First-principles data

SiSn(101̄0) surface (P3̄m1, No. 164), H-passivated thin film, t = 7.3 Å by DFT-HSE06 => electron affinity χ 3.36 eV
SrO₂(100) surface (Immm, No. 71), 10.5 Å thick by r2SCAN+rVV10 => electron affinity χ 1.27 eV
SrSnS2 (Pmn21), (100) surface, 4.1 Å film by DFT-PBEsol => electron affinity χ 2.58 eV
pyrite-type GeN₂(001) surface, 11.7 Å thick by DFT (LDA) => electron affinity χ 4.02 eV
wolframite-type GaTaO₄(001) surface, 9.9 Å thick by DFT-r2SCAN => electron affinity χ 3.81 eV
GeO, Al substituting for Ge in a sheet, 6.25% Al by HISS (remark: doubtful) => electron affinity χ 2.80 eV
double perovskite Ca₂CoTeO₆(010) surface, 11.2 Å thick by DFT-r2SCAN => electron affinity χ 4.65 eV
MgNiO₃(0001) surface (R3̄, No. 148), 13.5 Å thick by DFT-PBEsol => electron affinity χ 6.39 eV
Al₃PAs₂(100) surface (I4̄m2, No. 119), 7.9 Å thick by BLYP => electron affinity χ 3.72 eV
GaAl₂Te₃ (C2/m, No. 12), nanosheet, 1-layer slab by PBEsol+D3(BJ) => electron affinity χ 3.30 eV
double perovskite Sc₂MnNiO₆(010) surface, 5.3 Å thick by DFT-HSE06 (remark: not the ground state) => electron affinity χ 3.99 eV
ScInSe2 (R3m), (11-20) surface, 5.7 Å film by MVS => electron affinity χ 3.87 eV
BeTl2SiTe4 (I-42m), (100) surface, 8.3 Å film by HISS+SOC => electron affinity χ 5.08 eV
LiAg₃Cl₄(100) surface (I4̄2m, No. 121), 8.7 Å thick by DFT-PBEsol => electron affinity χ 5.12 eV
In₂Ga₂AlN₅(100) surface (C2, No. 5), 7.4 Å thick by MS1 => electron affinity χ 3.65 eV
La₂SeF₂Cl₂ (R3̄m, No. 166), nanosheet, 1-layer slab by r2SCAN+rVV10 => electron affinity χ 3.90 eV
LuAgTe₂(100) surface (P4̄2₁m, No. 113), 13.7 Å thick by SCAN+rVV10 => electron affinity χ 4.47 eV
YCuS₂(001) surface (P2₁2₁2₁, No. 19), 6.2 Å thick by DFT-r2SCAN => electron affinity χ 3.89 eV
α-ZrNCl (Pmmn), sheet, 2 layers by rVV10 => electron affinity χ 4.73 eV
In₄NP₃(112̄0) surface (P3m1, No. 156), 4.0 Å thick by PBEsol+D3 => electron affinity χ 3.37 eV
Li2MgTiO4 (I-4m2), (100) surface, 6.0 Å film by DFT-PBEsol => electron affinity χ 3.66 eV
MgCN₂(110) surface (I4̄2d, No. 122), 6.3 Å thick by DFT-PBEsol => electron affinity χ 2.20 eV
anatase TiO2 (I41/amd), (110) surface, 6.7 Å film by DFT-HSE06 => electron affinity χ 3.79 eV [measured: TiO2 (anatase, I41/amd): electron affinity = 4.1 eV (conduction band minimum relative to vacuum)]
CsInBr₃(110) surface (Fm3̄m, No. 225), 8.0 Å thick by DFT-HSE06 => electron affinity χ 3.59 eV
MgHg₃ZnTe₅(112̄0) surface (R3m, No. 160), 4.5 Å thick by WC => electron affinity χ 3.35 eV
InGaSe₃ (C2/m, No. 12), nanosheet, 2-layer by EV93 => electron affinity χ 4.43 eV
Pt2S3Se, sheet by HLE17 => electron affinity χ 5.87 eV
Ge₂SnF₈, nanosheet by DFT-r2SCAN => electron affinity χ 3.28 eV
LaFAt₂ (R3m, No. 160), nanosheet, 1-layer slab by HSE06+D3 => electron affinity χ 3.21 eV
Po₃Bi₂ (R3̄m, No. 166), nanosheet, 2-layer by r2SCAN+D3(BJ) => electron affinity χ 4.47 eV
MgSc2MnO6 (R-3), (11-20) surface, 10.5 Å film by HSEsol => electron affinity χ 4.02 eV
Na₂UI₆ (R3̄, No. 148), nanosheet, 1-layer slab by HSE06+D3(BJ) => electron affinity χ 4.65 eV